First-principles data

LiNbSeS [P63mc] | r2SCAN+rVV10 | ΔHf: -1.4 eV/atom
MoVO5 [Pnma] | r2SCAN meta-GGA | modulus of elasticity in shear: 36 GPa | Young's modulus of elasticity: 88 GPa
(100) Sc2O3 surface [C2/m] | r2SCAN+rVV10 | surface energy per unit area: 1.5 J m⁻²
CrCa2N3 [P-1] | r2SCAN meta-GGA | modulus of elasticity in shear: 54 GPa | Young's modulus of elasticity: 140 GPa
Zr24RhO47 [P1] | DFT (PBEsol) | bulk modulus K: 188 GPa
Lu2C3N6 [R-3c] | r2SCAN meta-GGA | net magnetic moment μ: 0.0 μB per atom
YZnAsO [R-3m] | the study of doping limits (r2SCAN, against HSE06's band edges) | p-type Fermi-level pinning energy above the valence-band maximum: -0.96 eV
Al7Mn3Sc3Si5 [P63/mmc] | r2SCAN meta-GGA | modulus of elasticity in shear: 111 GPa | Young's modulus of elasticity: 257 GPa
Ru2O5 [C2/c] | r2SCAN meta-GGA | mass density: 6.33 g/cc | cohesive energy: 4.86 eV/atom | density of states at the Fermi energy: 0.053 per eV per atom
La6O2H2As5 [R-3m] | r2SCAN+D4 | ΔHf: -1.8 eV/atom
Cu2Pt21Ti3Mg2 [R-3m] | r2SCAN meta-GGA | net magnetic moment μ: 0.0 μB per atom
(210) ZnNiAs surface [F-43m], no spin | r2SCAN meta-GGA | surface energy per unit area: 1.0 J m⁻²
Sc2BaO4 [C2/c] | HSE06 hybrid DFT | theoretical energy gap: 5.6 eV
Ag6GeO8S [I41/amd] | r2SCAN meta-GGA | mass density: 6.55 g/cc | decomposition energy (negative if stable): -15 meV atom⁻¹ | cohesive energy: 3.78 eV/atom | density of states at the Fermi energy: 0.02 per eV per atom
SnZrTe [P4/nmm] | r2SCAN meta-GGA | ΔHf: -0.8 eV/atom
Hf4Mg3SrO12 [R3] | r2SCAN meta-GGA | bulk modulus K: 167 GPa